Crystal & Space group & System & Method & Density of states within about 0.4 eV of the Fermi energy [states/eV per atom] \\
\hline
hexagonal YNiAl & P-62m & - & r2SCAN+rVV10 & 0.692 \\
tetragonal RuPt & P4/mmm & under -1.6% of biaxial strain in the (001) plane & r2SCAN & 1.255 \\
tetragonal AgCuIn4 & I422 & - & r2SCAN & 0.336 \\
hexagonal LaPd2In & P6_3/mmc & lead substitutional on indium, 1 in 8 & PBE & 0.535 \\